At the LDA level, an ultrathin sheet of Bi₂Te₃ [R3̄m] (layer number N = 1) shows an E_form of -0.1 eV/atom.
At the PBEsol level, the (010) face of CoNiGeSi [Pmc2₁] (film thickness 17.4 Å) shows an E_surf of 2.4 J m-2.
According to PBE, a neutral Si-on-Bi antisite in Bi4Si3O12 [I-43d] (38-atom cell) has a total magnetization of the cell of 1 μB and a largest local magnetic moment (spin contribution) of 0.326 μB.
At the r2SCAN level, the point defect P_{Te} (site 3 of 3) in a sheet of ordered Sb₂Se₁.₅Te₁.₅ (on 1 of 6 sublattice sites) shows an a of 4.096 angstrom, a unit-cell edge length b of 7.093 angstrom, a thickness between the outermost atoms of 7.301 angstrom, an average distance from the dopant site to its 3 nearest neighbors of 2.624 angstrom and a relative change in area per atom of -3.254 %.
At the WC level, the (010) face of TiPdSi₂ [Pmc2₁] (film thickness 4.8 Å) shows a valence band maximum below the vacuum level of 4.6 eV.
According to PBEsol, the neutral point defect V_{Mg} (site 1 of 2) in Mg₂GeSiN₄ [P2₁] (simulation box of 32 atoms) has a total magnetization of the cell of 2 μB and a largest local magnetic moment (spin contribution) of 0.296 μB.
According to revPBE, fcc NiH (remark: doubtful) has an electronic DOS in a window of about ±0.2 eV centered on the Fermi energy of 0.454 states/eV per atom.
At the LDA level, Hf₂ZrSnO₈ [Immm] shows a calculated energy band gap of 2.5 eV.
According to r2SCAN, the (001) face of ullmannite (NiSbS) (film thickness 8.8 Å) has a vacuum work function of 4.6 eV.
At the PBEsol level, the (11-20) surface of 2H-SiC [P63mc] (9.2 Å film, hydrogen-capped) shows a valence band maximum below the vacuum level of 5.1 eV.
At the rev-vdW-DF2 level, the (100) face of ordered W₀.₅Mo₀.₅ [Cmmm] (film thickness 9.5 Å) shows a vacuum work function of 4.3 eV.
According to PBE, the (100) surface of GeSe2 [Fdd2] (6.9 Å film) has a valence band maximum below the vacuum level of 5.4 eV.